With HSE06 on r²SCAN+rVV10 geometries, we obtain for (Be, Zr)-codoped GaN in the rocksalt structure (16.7% and 16.7% of cation sites, respectively) (fully relaxed, single Ga32Be8Zr8N48 SQS) (remark: the same calculation in r2SCAN+rVV10 missed its lab check) an energy relative to the wurtzite phase of 584.4 meV per formula unit. Calculations on the gas-phase protolysis Al(C2H5)Cl2 + HCl → AlCl3 + C2H6 with ωB97X-D3(BJ) yield an activation entropy at 298 K and 1 bar (from separated reactants, singlet path) of -145.6 J/(mol K) and a zero-point contribution to the activation enthalpy (from separated reactants, singlet path) of 0.8 kJ/mol. With RPBE//rev-vdW-DF2, we obtain for the bond scission of adsorbed Mo(PF3)6 that gives Mo(PF3)5* and PF3* on the Si-terminated (110) surface of Mo5Si3 an energy of the transition state relative to the gas-phase reactant of 1.87 eV. Calculations on the ligand transfer F* + Ga(CH3)3 → CH3* + GaF(CH3)2, which hands CH3 to a top Zr atom (originally bonded to 6 F) on β-ZrF4(-111) (1.80 nm² cell) with transition-state theory on r²SCAN+rVV10 (remark: this method missed its lab check on barriers; a higher saddle may lie on the way; a lower path may exist; the products lie above the transition state) yield a log10 of the rate of crossing the barrier in s⁻¹ (from the gas at 1 Torr, per free site, 150 °C) of 0.8, a log10 of the rate of crossing the barrier in s⁻¹ (from the gas at 1 Torr, per free site, 250 °C) of 0.5, a log10 of the rate of crossing the barrier in s⁻¹ (from the gas at 1 Torr, per free site, 350 °C) of 0.3, a log10 of the rate constant of crossing the barrier in s⁻¹ (from the adsorbed state, 150 °C) of 6.1, a log10 of the rate constant of crossing the barrier in s⁻¹ (from the adsorbed state, 250 °C) of 7.0 and a log10 of the rate constant of crossing the barrier in s⁻¹ (from the adsorbed state, 350 °C) of 7.6. With RPBE ΔSCF on r²SCAN+rVV10 geometries, we obtain for an O atom (bonded to H and Si, and to Si of the surface) of intact adsorbed SiMe3(OH) on pristine NiSi(010) in the Pnma setting with b as the smallest lattice parameter (adsorbate coverage of 0.89 per nm²) (remark: not checked against measurements; the thin slab distorts; the surface is metastable, as it has a lower form) a core-level O 1s binding-energy shift (relative to O bonded to H and Si in gaseous SiMe3(OH), after adding the adsorbate-free surface's work function) of -0.13 eV. With PBEsol ΔSCF on r²SCAN+rVV10 geometries, we obtain for a Si atom (in C3H9Si; bonded to 3 C, and to Si of the surface) of reacted SiMe3F (split into C3H9Si (on Si and Ti) and F (on Ti)) on bare C54-TiSi2(001) (coverage 0.64 per nm²) (remark: not checked against measurements; the thin slab distorts; the surface is metastable, as it has a lower form; other products may be lower) a core-level Si 2p3/2 binding-energy shift (relative to Si bonded to F and 3 C in gaseous SiMe3F, after adding the adsorbate-free surface's work function) of -3.09 eV. With DFT (r2SCAN), we obtain for the vacancy-sulfur pair (VC–SC) in diamond (carbon) (lowest-energy structure taken separately for each charge) a relaxation volume (charge -1, Fermi level at the valence band top) of 3.0 Å³, a relaxation volume (charge -1, Fermi level at the conduction band bottom) of 2.2 Å³, a slope of the formation energy with tensile biaxial strain in the (001) plane (charge -1, Fermi level at the valence band top) of -153 meV/%, a slope of the formation energy with tensile strain under uniaxial stress along [110] (charge -1, Fermi level at the valence band top, minimum over orientations) of -202 meV/% and a slope of the formation energy with tensile strain under uniaxial stress along [110] (charge -1, Fermi level at the valence band top, maximum over orientations) of 51 meV/%. Calculations on one Hf adatom at the A step of Co(0001), the step with a square microfacet with transition-state theory on RPBE (remark: the same calculation in r2SCAN+rVV10 missed its lab check on barriers) yield a rate per path of hopping along the step's foot (25 °C) of 2.9e+08 s⁻¹, a rate per path of hopping along the step's foot (100 °C) of 1.6e+09 s⁻¹, a rate per path of hopping along the step's foot (250 °C) of 1.1e+10 s⁻¹ and a rate per path of hopping along the step's foot (400 °C) of 3.2e+10 s⁻¹. With r²SCAN molecular dynamics, we obtain for a primary knock-on gallium atom in hexagonal gallium nitride (P6_3mc) (wurtzite phase, primary knock-on atom with 4 N nearest neighbors, 192-atom simulation cell, T = 0 K, initial velocity along [0.91 -0.22 -0.69 -1], 48° from the vector to a nearest neighbor, aimed 0.9 Å wide of the N atom 4.5 Å ahead) a greatest kinetic energy of any other atom (after a recoil of 11.9 eV) of 1.3 eV, a greatest kinetic energy of any other atom (after a recoil of 14.3 eV) of 1.7 eV, a greatest kinetic energy of any other atom (after a recoil of 17.2 eV) of 1.9 eV, a greatest kinetic energy of any other atom (after a recoil of 20.6 eV) of 2.1 eV, a greatest kinetic energy of any other atom (after a recoil of 24.8 eV) of 2.9 eV and a greatest kinetic energy of any other atom (after a recoil of 27.1 eV) of 3.8 eV. Calculations on antipolar orthorhombic (Pbca) ZrO2 with Ag on 6.25% of the cation sites and compensating vacancies on 4.69% of the O sites (stress-free, one quasi-random Zr30Ag2O61 cell) with DFT (LDA) (remark: not checked against measurements) yield a theoretical band gap (counting any defect levels) of 2.4 eV. Calculations on a C atom (in C2H5; bonded to 2 H and C, and to Pt of the surface; one of 2 alike) of reacted GaEt3 (split into C2H5Ga (on Pt) and 2 × C2H5 (on Pt)) on bare Pt(111) (coverage 0.94 per nm²) with r²SCAN ΔSCF on r²SCAN+rVV10 geometries (remark: its lab check passed, but had no case like this; other products may be lower) yield a core-level C 1s binding energy (from the Fermi level, calibrated to one measured line) of 283.27 eV. Calculations on MoCp2 adsorbed on Si-terminated hexagonal MoSi2(10-11) with rev-vdW-DF2 (remark: the surface itself rearranges) yield a net Bader charge on the adsorbate of -0.86 e, a work function change on adsorption (one adsorbate per 1.78 nm²) of -0.92 eV and a highest harmonic wavenumber of the adsorbate of 3152 cm-1. Calculations on an O atom (bonded to 1 In, 1 Ga and 1 Zn at 1.82 to 2.10 Å) in amorphous oxide with a metal composition of In:Ga:Zn = 2:3:1 (quenched sample no. 5, free of defects) with DFT (r2SCAN) (remark: such values missed their lab check; a learned potential made the glass) yield a quadrupole coupling C_Q of ¹⁷O of 4.22 MHz and a field-gradient asymmetry η of 0.43. Calculations on an extra Ni in BPSG doped at 3 B and 2 P per 14 Si (charge state 0, averaged over cells) with DFT (r2SCAN) (remark: the glass is a bond-switching model) yield a Bader charge of Ni (at the start of migration) of 0.80 e, a net spin moment (at the start of migration) of 1 μB, a distance from Ni to its nearest atom (at the start of migration) of 1.83 Å and a strain energy of the glass (at the start of migration) of 3.95 eV. Calculations on Ag on Mg's site in Mg3CdTe4 (P-43m) (an ordered alloy) with DD-RSH-CAM (remark: this method missed its lab check on levels) yield an emission width at 300 K (electron capture at charge 0) of 0.27 eV. Calculations on the reaction AsH3(g) + CH3* → AsH2* + CH4(g) (exchange with a surface group; the molecule's H atom bonds to the surface group's C atom, and the rest of the molecule stays on the surface) at a surface In atom at the trench's edge on otherwise clean InAs(001)-β2(2×4) surface (neighbouring As capped by H, 2.96 nm² simulation cell) with transition-state theory on RPBE//r²SCAN+rVV10 (remark: not checked against measurements) yield a log10 of the rate of crossing the barrier in s⁻¹ (from the gas at 1 Torr, per free site, 400 °C) of -7.0, a log10 of the rate of crossing the barrier in s⁻¹ (from the gas at 1 Torr, per free site, 550 °C) of -5.3 and a log10 of the rate of crossing the barrier in s⁻¹ (from the gas at 1 Torr, per free site, 700 °C) of -4.1.